Simulation summary

a short-circuited MIM structure (insulator: wurtzite AlN(0001), electrodes: WSi2(110)) (8 cation planes thick, tetragonal WSi2 strained to fit the film, abrupt single-domain model, polarized from bottom to top, with one N vacancy in the outermost layer at the bottom interface, one per 75 Å², neutral cell) was studied in RPBE on r²SCAN+rVV10 geometries (remark: not checked against measurements; an electrode reconstructed), where its uncorrected E_form per vacancy with μ set by N2 at 0 K equals 2.58 eV. a parallel-plate capacitor of wurtzite-type AlN(0001) with both Al(111) plates grounded (8 cation planes thick, fcc Al strained to fit the film, abrupt single-domain model, polarized from bottom to top, with one N vacancy in the layer of cation plane 5 from the bottom, one per 58 Å², neutral cell) was studied in LDA on r²SCAN+rVV10 geometries (remark: not checked against measurements; an electrode reconstructed), where its uncorrected E_form per vacancy with μ set by N2 at 0 K equals 5.81 eV. a wurtzite-type AlN(0001) capacitor with O-terminated RuO2(101) electrodes at zero bias (8 cation planes thick, rutile RuO2 strained to fit the film, single domain, polarized from bottom to top, with one N vacancy in the outermost layer at the bottom interface, one per 50 Å², neutral cell) was studied in LDA on r²SCAN+rVV10 geometries (remark: not checked against measurements; an electrode reconstructed; the defect may be spread over several sites), where its uncorrected E_form per vacancy with μ set by N2 at 0 K equals -1.05 eV. Within r²SCAN+rVV10, a shorted capacitor of polar (Pca21) Hf0.5Zr0.5O2 (001) between CoAl(110) electrodes (8 cation planes thick, ordered alloy, CsCl-type CoAl strained to fit the film, abrupt single-domain model, polarization counted from cubic fluorite, polarized from bottom to top, with one O vacancy in the outermost layer at the top interface, one per 79 Å², neutral cell) (remark: not checked against measurements; the electrode is strained by up to 6.9%; the defect may be spread over several sites) is found to have an uncorrected E_form per vacancy with μ set by O2 at 0 K of 4.22 eV, a net electrons gained by the bottom electrode's host atoms from the defect (QTAIM) of 0.17 and a Bader electron transfer from the defect to the top electrode atoms of 0.83.